DFT results

Formula; Theory; Remark; Thermochemical threshold at 0 K [eV]
the gas-phase ion-pair formation e⁻ + TiI3 → TiI2⁺ + I⁻ + e⁻; r2SCAN-D4//ωB97X-D3(BJ); not checked against measurements; 7.74
process SnOI2(g) + e⁻ → SnOI⁺(g, rearranged) + I(g) + 2e⁻; PBE0-D3(BJ)//ωB97X-D3(BJ); not checked against measurements; 9.49
the gas-phase dissociative electron attachment e⁻ + OsBr → Os⁻ + Br; B2GP-PLYP-D3(BJ)//ωB97X-D3(BJ); "not checked against measurements; includes a large, rough spin-orbit shift"; 2.13
gas-phase dissociative ionization e⁻ + Si(CH2SiMe3)F3 → Si(CH2SiMe3)F2⁺ (rearranged) + F + 2 e⁻; B2GP-PLYP-D3(BJ)//ωB97X-D3(BJ); not checked against measurements; 12.52